Simulation summary

| Compound | Case | Method | Remark | Result |
|---|---|---|---|---|
| SiO₂(101) (α-cristobalite, OSiMe3: 2.4 nm⁻², OH: 2.4 nm⁻²) | Cl atom (bonded to Ta; Cl-Ta 2.32 Å; one of 4 alike) of intact adsorbed TaCl5, coverage 0.61 per nm² | r2SCAN ΔSCF on r2SCAN+rVV10 geometries | its lab check passed, but had no case like this; one of several forms of this termination | Cl 2p3/2 core-electron binding energy (CEBE) from the adsorbate-free substrate's vacuum level on a scale anchored to one measured line 203.93 eV |
| bare W(110) slab | reaction Mo(CO)6 → Mo(CO)5* + CO* at a full inhibitor layer of ethanethiol (bound by EtSH → C2H5S* + ½ H2; 6.1 per nm²), less one molecule per cell,, 1.48 nm² cell, gas at 10 Pa | transition-state theory on rev-vdW-DF2//r2SCAN+rVV10 | not checked against measurements; from a constrained structure, not a true saddle; other bonds change too; the inhibitors move aside, over an unknown barrier; the top may be a constrained point on the way into the layer; with estimated vibrations | log10 of the site-normalised net rate (s⁻¹) at 150 °C, parallel reactions not considered -2.2; log10 of the site-normalised net rate (s⁻¹) at 250 °C, parallel reactions not considered -1.9; log10 of the site-normalised net rate (s⁻¹) at 350 °C, parallel reactions not considered -1.8 |
| gas-phase DEA reaction CHF₂I + e⁻ → CHFI + F⁻ | - | CCSD(T)//ωB97X-D3(BJ) | not checked against measurements | 0 K thermochemical threshold energy 1.59 eV |
| solid Ti(C11H19O4)2(NEt2)2 (C11H19O4 has SMILES CC(C)(C)OC(=O)C=C([O-])OC(C)(C)C) | molecular crystal, space group P-1, 4 formula units per primitive cell, an ordered model of a disordered crystal | rev-vdW-DF2 | this method missed its lab check on differences between like compounds; this functional's sublimation energies depend on the pseudopotentials | magnitude of the static lattice energy (vibrations neglected) 158.9 kJ mol⁻¹; enthalpy of sublimation at 298 K, estimated as the static sublimation energy minus 2RT 154.0 kJ mol⁻¹; energy cost of breaking up the lattice into free molecules without geometry relaxation 171.1 kJ mol⁻¹; energy change on relaxing an isolated molecule from its crystal geometry -12.1 kJ mol⁻¹ |
| amorphous InGaZnO₄ | Zn atom (bonded to 4 O; 3.42 Å from the defect) at an O vacancy (charge 0; the missing O was bonded to 1 In, 1 Ga and 2 Zn; nearest metals Zn at 1.5 Å, Ga at 2.0 Å, Zn at 2.3 Å, In at 2.9 Å and Ga at 3.3 Å) | HSE06 on r2SCAN geometries | such values missed their lab check; a learned potential made the glass; the sign means little, as η is near 1 | ⁶⁷Zn quadrupolar coupling constant C_Q 17.6 MHz |
| diamond (carbon) | B-vacancy complex, in the lowest form on its migration path | DFT-HSE06 | the same calculation in r2SCAN missed its lab check | lowest principal value of the elastic dipole tensor for q = -1, EF = E_VBM (positive = expansive) -8.6 eV; middle eigenvalue of the elastic dipole tensor, charge state -1, EF at the valence band maximum (positive for lattice expansion) 9.4 eV; largest principal value of the elastic dipole tensor in charge state -1 with the Fermi level at the VBM (positive for lattice expansion) 9.4 eV |
| amorphous oxide of In and Zn in the atomic ratio 1:3 | Zn atom (neighbours O at 1.91 and 1.94 Å; H at 1.67 and 1.70 Å; nearest metal Zn at 2.79 Å; 1.67 Å from the defect) at an O vacancy holding two H (charge +1; as two H on metals; the missing O was bonded to 4 Zn; nearest metals Zn at 1.7 Å, Zn at 2.0 Å, Zn at 2.5 Å, Zn at 3.2 Å and Zn at 3.5 Å) | HSE06 on r2SCAN geometries | a learned potential made the glass; the structure isn't a minimum in HSE06; this form is never the stable one in HSE06 | atomic s spin population ρs in the PAW sphere 0.000 electrons; p-projected spin density integrated over the atomic PAW sphere 0.037 electrons; d spin density integrated over the atom's PAW sphere 0.031 electrons |
| interstitial H atom near the interface of a SiO₂ layer on Si(001) | 7.1 Å into the Si from interface 1, bonded to 2 Si at charge +1, bonded to 1 Si at charge -1, Fermi level at the VBM of Si, against H2 molecules | DFT-HSE06 | one site in one model; not checked against measurements | E^f (q = +1) 0.86 eV; E^f (q = 0) 1.78 eV |